First-principles data

| Crystal | Space group | Theory | Mean bond length between the Sc site and its 6 nearest neighbours [Å] |
|---|---|---|---|
| LaY2ScO6 | Cm | DFT (PBE) | 2.212 |
| ScLuTa2O8 | P2 | DFT (PBE) | 2.152 |
| Bi2Sc4SeTe8 | Cm | r²SCAN+D3(BJ) | 2.936 |
| Cu2ScAlO4 | C2/m | DFT (PBE) | 2.112 |
| ScGa3O6 | Cm | DFT (PBEsol) | 2.097 |
| Sc2GeSiO7 | Cm | DFT (PBE) | 2.141 |
| AuScCl4 | C2/m | PBE+D3(BJ) | 2.507 |
| ScGaO3 | C2/m | DFT (PBEsol) | 2.110 |
| Ge3Sc2Se3Te3 | C2/m | DFT (PBEsol) | 2.811 |
| Ge4ScBi3Te10 | Pm | DFT (r2SCAN) | 2.993 |
| Sc2Ga2SiO8 | C2/m | DFT (PBEsol) | 2.097 |
| Ge2ScSbTe5 | Cm | DFT (r2SCAN) | 2.972 |
| Sc4HfZrSi2O14 | Cm | DFT-LDA | 2.123 |
| Cu4In3ScO8 | C2/m | DFT (PBEsol) | 2.128 |